First-principles data

crystal; system; functional; remark; adlayer thickness from the outermost atom of the uncoated surface to that of the adsorbates, disregarding hydrogen [Å]
pristine (-111) facet of monoclinic-phase ZrO2; ordered monolayer of the thiol C6HF5S (R-SH → RS* + H*, R = pentafluorophenyl, H* on a surface anion), 3.38 molecules per nm², 3 per cell; rev-vdW-DF2; this kind of calculation missed its lab check; 5.5